- HfTiRu3 (P4mm): PET-OMat-S (machine-learned potential) bulk modulus B$_{0}$ 179 GPa
- hexagonal Nb$_{2}$Cu$_{3}$Al (P6$_{3}$/mmc): MACE-MPA-0 (machine-learned potential) bulk modulus B$_{0}$ 153 GPa